Simulation summary

Al4B3P3As4 (R3m), +1.5% uniaxial strain along [0001] | HSE06 hybrid DFT | calculated energy band gap: 1.11 eV
Ni3B2 (Imma) | PET-OMat-S (machine-learned potential) | lowest ω_opt(Γ) (< 0 if imaginary): 102.4 cm^-1